At the PBEsol level, Cu2 O3 Sr2 (C2/m, monoclinic) shows a calculated band gap Eg of 1.74 eV.
At the SOGGA level, CuSiF6 (P-1) shows a calculated widest band gap in the vicinity of the Fermi level of 4.460 eV and a calculated highest occupied to lowest unoccupied eigenvalue gap of 0.260 eV.
According to HSE06, a La-on-Y substitution (La_{Y}) (next to 3 As and 3 Bi) in As2 Bi3 Sb1 Y6 (P-1, triclinic) (1 of 18 replaced) has a density of electronic states g(E) within roughly 0.4 eV on either side of the Fermi level of 0.111 states/eV per atom.
At the r²SCAN level, a neutral Ru vacancy defect (Vac_{Ru}) (next to 2 Co, 4 Mo, 4 Rh and 2 Ru) in Co1 Mo1 Rh1 Ru1 (Pm, monoclinic) (32-atom host supercell) shows a density of electronic states g(E) within roughly 0.4 eV on either side of the Fermi level of 0.806 states/eV per atom.
At the PET-OMat-S (machine-learned potential) level, a Nb-on-Ru substitution (Nb_{Ru}) in FeSi-type RuSi (P2_13, cubic) (1 of 16 replaced) shows an energy of substitution of 0.78 eV.
According to PBEsol, Pd1 Y3 Zn2 (P4/mmm, tetragonal) has an E_f of -0.54 eV/atom.
According to r²SCAN, a thin (10-10)-oriented layer of Al3 Co1 Ni2 Zr3 (thickness ≈ 12 Å, indices referred to the ordered cell, Pd substituted for the outermost Ni) has an E_vac − EF of 3.69 eV.
At the HSE06 level, Mg1 O8 Rh3 Zn2 (R-3m, rhombohedral) shows a density of electronic states g(E) within roughly 0.4 eV on either side of the Fermi level of 0.222 states/eV per atom.
According to LDA (VWN), Zr3RuLiZn (I4/mmm) has a density of electronic states g(E) within roughly 0.4 eV on either side of the Fermi level of 0.780 states/eV per atom.
At the SOGGA level, the (0 1 0) surface of Al1 Cd1 Cu1 Te3 (Cm, monoclinic) (film 4.3 angstroms in thickness) shows a calculated minimum direct band gap of 1.745 eV.
At the PBEsol level, Sc3Zr (Pmmn) shows a compression modulus of 67 GPa.
According to TM, Ag1 Au3 Ga2 Ti2 (P4mm, tetragonal) has a density of electronic states g(E) within roughly 0.4 eV on either side of the Fermi level of 0.612 states/eV per atom, a spin polarization near the Fermi level of 6.50 % and a largest local magnetic moment (spin contribution) of 0.681 Bohr magnetons.
At the PBEsol+SOC level, the (0001) surface of Ta2Co3Au2 (R-3m) (13.3 Å film) (remark: doubtful: it includes the strain energy of another functional's geometry) shows a γ_surf of 1.51 J m⁻².
According to r2SCAN+SOC, the (0 1 0) surface of Pd3 Pt4 (Immm, orthorhombic) (film 7.8 angstroms in thickness) has an E_vac − EF of 5.43 eV.
According to r²SCAN, the (11-20) surface of Be1 Se4 Zn3 (R3m, rhombohedral) (film 7.8 angstroms in thickness) has a γ_surf of 0.39 J m⁻².
At the OFR2 level, an Ag-on-Zn substitution (Ag_{Zn}) (9-fold site) in Al1 Ba2 Zn2 (C2/m, monoclinic) (1 of 12 replaced) (remark: doubtful: it includes the strain energy of another functional's geometry) shows an energy of substitution of -0.11 eV.
According to r²SCAN, ordered Cd0.25Zn0.75S0.625Se0.375 (P3m1, trigonal) has a cell parameter a of 3.950 angstrom and a lattice constant c of 26.17 angstrom.
At the HISS level, ordered Sr0.5Ca0.5AgAs (P-3m1, trigonal) shows a calculated widest band gap in the vicinity of the Fermi level of 0.707 eV and a calculated highest occupied to lowest unoccupied eigenvalue gap of 0.707 eV.
At the r2SCAN+rVV10 level, the (1 0 0) surface of Al5 Ni2 Ti1 (I4/mmm, tetragonal) (film 3.9 angstroms in thickness) shows an E_vac − EF of 4.48 eV.
At the r2SCAN0 level, a neutral Rb-on-Cs antisite in CsRb2Ag3As2 (R-3m) (32-atom cell) shows a calculated widest band gap in the vicinity of the Fermi level of 2.727 eV and a calculated highest occupied to lowest unoccupied eigenvalue gap of 2.727 eV.
According to r2SCAN+rVV10, Sc2Mn2CSi2 (I4/mmm) (remark: doubtful: it includes the strain energy of another functional's geometry) has an E_f of -0.58 eV/atom.
According to r²SCAN, a Ga-on-Pt substitution (Ga_{Pt}) (next to 8 Co and 4 Pt) in Co4 Pt5 (I4/mmm, tetragonal) (1 of 15 replaced) has a cell parameter a of 8.086 angstrom, a lattice constant c of 3.727 angstrom, an avg. dopant–NN distance (12 neighbors) of 2.684 angstrom and a relative change in volume per atom of -0.472 %.
At the HSE06 level, In1 N6 Sc5 (Pmmm, orthorhombic) shows a calculated widest band gap in the vicinity of the Fermi level of 1.493 eV and a calculated highest occupied to lowest unoccupied eigenvalue gap of 1.493 eV.
According to PBEsol, a (110) film of BeGeN2 (about 7 Å thick (on the ordered crystal's own axes), with Cd for the outermost Be) has a VBM depth below vacuum of 4.23 eV.
At the PBEsol+DMFT level, a Nb-on-Zn substitution (Nb_{Zn}) in wurtzite ZnS (1 of 18 replaced) shows a largest persistent d-electron local moment in the paramagnet of 2.593 Bohr magnetons and a largest instantaneous d-electron local moment of 2.797 Bohr magnetons.
According to optPBE-vdW, the (1 0 0) surface of Ca1 F6 Mn1 (C2/m, monoclinic) (film 11.7 angstroms in thickness) has an electron affinity of 6.28 eV.
At the PBEsol level, Hf substituting for In in AuIn2 (Fm-3m) (3.12% Hf) (remark: doubtful) shows a density of electronic states g(E) within roughly 0.4 eV on either side of the Fermi level of 0.306 states/eV per atom.
According to r2SCAN+rVV10, the (1 1 0) surface of Cs1 Li1 Pb1 Se2 (C2/m, monoclinic) (film 8.6 angstroms in thickness) has a VBM depth below vacuum of 4.02 eV.
According to mBEEF, Pb2 Sr1 Te3 (C2/m, monoclinic) (remark: doubtful) has a CBM effective mass of 0.16 m0.
According to PBEsol, a neutral Sc vacancy defect (Vac_{Sc}) in Al3 Mn1 Sc3 Si2 (P31m, trigonal) (27-atom host supercell) (remark: not the ground state) has a density of electronic states g(E) within roughly 0.4 eV on either side of the Fermi level of 0.517 states/eV per atom, a spin polarization near the Fermi level of -43.16 % and a largest local magnetic moment (spin contribution) of 2.584 Bohr magnetons.
At the HSE06 level, a Sb-on-Bi substitution (Sb_{Bi}) in Bi1 Cs1 Li1 Tl1 (R3m, rhombohedral) (1 of 8 replaced) (remark: doubtful: it includes the strain energy of another functional's geometry) shows an energy of substitution of -0.19 eV.
At the LDA level, a Sr-on-Ba substitution (Sr_{Ba}) (6-fold site) in Ba2 Bi1 Ca2 O1 P1 (I4mm, tetragonal) (1 of 10 replaced) (remark: doubtful: it includes the strain energy of another functional's geometry) shows an energy of substitution of -0.06 eV.